Within DFT (r2SCAN), the neutral arsenic self-interstitial (As_{i}) in In3NPAs (Cm, no. 8) (36-atom cell) (remark: doubtful: the moment doesn't fit the electron count, so bands are partly filled on this k-mesh) is found to have a total spin moment ms of the cell of 0.889 Bohr magnetons and a max. atomic spin moment ms of 0.133 Bohr magnetons.
Gallium-site hafnium (Hf_{Ga}) in zinc blende GaP (F-43m, no. 216) (1 in 16) was studied in DFT-PBEsol (remark: doubtful: the moment doesn't fit the electron count, so bands are partly filled on this k-mesh), where its total spin moment ms of the cell equals 0.852 Bohr magnetons and its max. atomic spin moment ms equals 0.244 Bohr magnetons.
Oxygen-site carbon (C_{O}) (site 3 of 4) in lanthanum tantalum oxide LaTaO4 (Cmc2_1, no. 36) (1 in 16) was studied in DFT (r2SCAN), where its total spin moment ms of the cell equals 2 Bohr magnetons and its max. atomic spin moment ms equals 0.735 Bohr magnetons.
Strontium-site sodium (Na_{Sr}) (site 2 of 2) in strontium ruthenium gallium oxide Sr4RuGaO8 (Cmmm, no. 65) (12.5% Na) was studied in DFT (r2SCAN) (remark: not the ground state), where its total spin moment ms of the cell equals 5 Bohr magnetons and its max. atomic spin moment ms equals 1.466 Bohr magnetons.
Within r2SCAN+D3(BJ), W substituting for Sr (5-fold site) in Sr5O4 (I4/m) (1 in 20) is found to have a total spin moment ms of the cell of 3.926 Bohr magnetons.
Oxygen-site phosphorus (P_{O}) in calcium iridium oxide Ca4IrO6 (R-3c, no. 167) (8.33% P) was studied in DFT (r2SCAN), where its total spin moment ms of the cell equals 1 Bohr magnetons and its max. atomic spin moment ms equals 0.241 Bohr magnetons.
Magnesium-site iridium (Ir_{Mg}) in LiNbO3-type MgTiO3 (1 in 8) was studied in r2SCAN+rVV10, where its total spin moment ms of the cell equals 1 Bohr magnetons and its max. atomic spin moment ms equals 0.112 Bohr magnetons.
Within DFT (r2SCAN), Au substituting for Mg (site 1 of 2) in clinopyroxene MgGeO3 (C2/c) (1 in 8) is found to have a total spin moment ms of the cell of 1 Bohr magnetons and a max. atomic spin moment ms of 0.544 Bohr magnetons.